Computed values

Si diffusion along the Σ19 (116)[1-10] symmetric tilt grain boundary in bcc Mo by RPBE (remark: the same calculation in r2SCAN missed its lab check; may depend on the cell's width) => energy barrier for migration along [33-1] of the pair formed by Si on a Mo site and a Mo vacancy 2.93 eV, Si interstitial(cy) migration barrier along [33-1] 3.32 eV